Computed values

CCSD(T)//PBE0-D3(BJ) predicts that the gas-phase reaction SiI4 → SiI3 + I has a molar reaction enthalpy at 298 K of 269.9 kJ mol⁻¹.

PBE0-D3(BJ) predicts that the gas-phase reaction SiH3I → SiH2 + HI has an enthalpy change of the reaction at 298 K of 315.7 kJ mol⁻¹ and a ΔS(298 K, 1 bar) for the reaction of 143 J/(mol K).

r²SCAN-D4//PBE0-D3(BJ) predicts that the gas-phase reaction Ge2H6 + H2O → GeH3(OH) + GeH4 (remark: not checked against measurements) has an enthalpy change of the reaction at 298 K of 12.2 kJ mol⁻¹.

rev-vdW-DF2//PBE0-D3(BJ) gives the gas-phase reaction Al(CH3CH(CH2)CH3)2(CH2CHCH2) → Al(CH3CH(CH2)CH3)(CH2CHCH2)(CH3CHCH2) + CH3 (remark: not checked against measurements) a molar reaction enthalpy at 298 K of 309.5 kJ mol⁻¹.

r²SCAN-D4//PBE0-D3(BJ) gives the gas-phase reaction Pd(Me-amd)2 + H2O → Pd(OH)(Me-amd) + HMe-amd (Me-amd: N,N'-dimethylacetamidinato) (remark: not checked against measurements) an enthalpy change of the reaction at 298 K of 129.5 kJ mol⁻¹.

CCSD(T)//PBE0-D3(BJ) gives the gas-phase reaction SiCl3(NiPr2) → SiCl3(NHiPr) + propene (remark: not checked against measurements) an enthalpy change of the reaction at 298 K of 58.0 kJ mol⁻¹.

PBE0-D3(BJ)//ωB97X-D3(BJ) (ωB97X-V for some structures) predicts that the gas-phase oxidative addition Ru(PhEt) + CH3OH → RuH(CH3O)(PhEt) (PhEt: ethylbenzene) (remark: the same calculation in ωB97M-V missed its lab check on transition metals' reaction enthalpies) has a ΔH of reaction at 298 K of -152.2 kJ mol⁻¹.

r²SCAN-D4//ωB97X-D3(BJ) predicts that the vapor-phase abstraction reaction of Nb(CH3)3Cl2 with hydrogen atoms producing Nb(CH3)3Cl and HCl (remark: the same calculation in ωB97M-V missed its lab check on transition metals' reaction enthalpies) has a ΔH of reaction at 298 K of -35.1 kJ mol⁻¹.

CCSD(T)//PBE0-D3(BJ) predicts that the gas-phase reaction ZrI4 + H2O → ZrI3(OH) + HI (remark: not checked against measurements) has an enthalpy change of the reaction at 298 K of 9.3 kJ mol⁻¹.

CCSD(T)//ωB97X-D3(BJ) predicts that the vapor-phase abstraction reaction of VCl4 with hydrogen atoms producing VCl3 and HCl (remark: the same calculation in ωB97M-V missed its lab check on transition metals' reaction enthalpies) has a ΔH of reaction at 298 K of -123.2 kJ mol⁻¹.

CCSD(T)//PBE0-D3(BJ) predicts that the gas-phase reaction SiH3Br → SiH2Br + H (remark: not checked against measurements) has a molar reaction enthalpy at 298 K of 381.3 kJ mol⁻¹.

PBE0-D3(BJ) gives the gas-phase reaction Hf(OMe)3(OtBu) → Hf(OH)(OMe)3 + Me2C=CH2 (remark: not checked against measurements) an enthalpy change of the reaction at 298 K of 75.6 kJ mol⁻¹ and a ΔS(298 K, 1 bar) for the reaction of 206 J/(mol K).

ωB97M-V//PBE0-D3(BJ) gives the gas-phase reaction Al(CH3CH(CH3)O)(CH3)2 → Al(CH3)3 + CH3CHO (remark: not checked against measurements) a molar reaction enthalpy at 298 K of 177.7 kJ mol⁻¹.

RPBE//PBE0-D3(BJ) predicts that the gas-phase reaction Co(Me-amd)2 → Co(Me-amd)(CH3) + CH3NCNCH3 (Me-amd: N,N'-dimethylacetamidinate) (remark: not checked against measurements; a ground state's spin is unsure) has a molar reaction enthalpy at 298 K of 156.7 kJ mol⁻¹.

PBE0-D3(BJ)//ωB97X-D3(BJ) gives the gas-phase silylation MoO2F2 + SiH2Cl2 → MoO2(SiHCl2)F + HF (remark: not checked against measurements; a species has a lower, rearranged form) a ΔH of reaction at 298 K of 105.2 kJ mol⁻¹.

RPBE//PBE0-D3(BJ) predicts that the gas-phase reaction Si(CH3)3(OCH(CH2N(CH3)2)(CH3)) → CH3N(CH3)CH2C(CH3)O + SiH(CH3)3 (remark: not checked against measurements) has a molar reaction enthalpy at 298 K of 90.8 kJ mol⁻¹.